First-principles data

| Formula | Method | Valence offset (film less substrate) [eV] | Conduction offset (film less substrate) [eV] |
|---|---|---|---|
| γ-Ca2GeO4(010) on tetragonal SrTiN2(001) | r2SCAN+rVV10 with HSE06 band edges | -3.80 | -0.27 |